DFT results

formula  system  method  remark  out-of-plane IR intensity per cell [km/mol]
OH-terminated α-Al$_2$O$_3$(0001) with 15.3 bridging OH nm⁻²  band of the O-H stretch of weakly hydrogen-bonded OH bonded to two Al (one mode per cell) at the reacting site after the step O-H* + HfI4 → O-HfI3* + HI, 1.4 nm² supercell  r²SCAN+rVV10  not checked against measurements; the product may have lower forms  44
clean Si(111)-2×2 with adatoms  band of the Si-H stretch of SiH bonded to four Si (one mode per cell) at the reacting site after the step PH3(g) → PH2* + H* (at an adatom and the nearest rest atom (bare Si and bare Si)), 1.5 nm² cell  rev-vdW-DF2  not checked against measurements; the product may have lower forms  49
hydrogen-terminated 4H-SiC(0001) surface with bilayer-high steps  band of the C-H stretch of CH bonded to three Si (one mode per cell) at the reacting site before the step H* + H* → H2(g) (at an atom of a step's edge and the lower terrace's nearest (C-H and Si-H); with very narrow terraces), 2.6 nm² supercell  r²SCAN+rVV10  not checked against measurements  0.0
β-Si3N4(0001) with 6.0 Cl and 6.0 NH per nm²  band of the bend of NH bonded to two Si (mixed with the antisymmetric Si-N stretch of NH bonded to two Si; 9 modes per cell), 1.5 nm² supercell  PBEsol  not checked against measurements  90
hydroxylated monoclinic HfO2(-111), with 2.3 terminal OH and 2.3 bridging OH per nm²  band of the skeletal bend at C bonded to two C and N (mixed with the skeletal bend at CH bonded to two C; skeletal bend at Hf bonded to N and six O; the 3rd highest in wavenumber of 4 such; one mode per cell) at the reacting site after the step OH* + aniline → NHPh* + H2O, 1.3 nm² cell  PBEsol  not checked against measurements; the product may have lower forms  14
amorphous SiO$_2$ with a surface OH density of 4.1 nm⁻²  band of the O-H stretch of hydrogen-bonded OH bonded to Si (the highest in wavenumber of 3 such; one mode per cell) at the reacting site before the step O-H* + SiMe3Cl → O-SiMe3* + HCl, 1.5 nm² supercell  rev-vdW-DF2  not checked against measurements; one small patch, and a learned potential made the glass  5.0
Ge(100)-(2×1), with one H on each dimer atom  band of the Ge-H stretch of GeH bonded to three Ge (one mode per cell) at the reacting site after the step Ge-H* + HfCl4 → Ge-HfCl3* + HCl, 1.3 nm² cell  rev-vdW-DF2  not checked against measurements; the product may have lower forms  16